Computed values

* GaHg$_2$CuS$_4$ in Ama2: BEEF-vdW (remark: doubtful: it includes the strain energy of another functional's geometry) formation energy from the elements -0.3 eV atom⁻¹